{"formula": "Fe5S12", "sg": "C2/m", "case": "(100) surface, another cut, no spin", "xc": "r2SCAN+rVV10", "surface energy per unit area [J/m²]": 0.83}
{"formula": "Cs₃Ir₄Sn₄(110) slab", "sg": "I4̄3m", "case": "another cut", "xc": "r2SCAN+rVV10", "surface energy per unit area [J/m²]": 0.51}
{"formula": "Sc₂Co(100) slab", "sg": "I4/mcm", "case": "no spin", "xc": "GGA-PBE", "surface energy per unit area [J/m²]": 1.19}
{"formula": "SrThRu₄(0001) slab", "sg": "P3̄m1", "xc": "GGA-PBE", "surface energy per unit area [J/m²]": 0.78}
{"formula": "AcNiGe₂(112) slab", "sg": "Pmmn", "case": "no spin", "xc": "r²SCAN", "surface energy per unit area [J/m²]": 0.97}
{"formula": "K₂Rh₅B₄(010) slab", "sg": "Fmmm", "xc": "r²SCAN", "surface energy per unit area [J/m²]": 0.93}
{"formula": "CeNi₂Si₂(112) slab", "sg": "I4/mmm", "xc": "r²SCAN", "surface energy per unit area [J/m²]": 1.64}
{"formula": "NaBaPt(110) slab", "sg": "F4̄3m", "xc": "GGA-PBE", "surface energy per unit area [J/m²]": 0.37}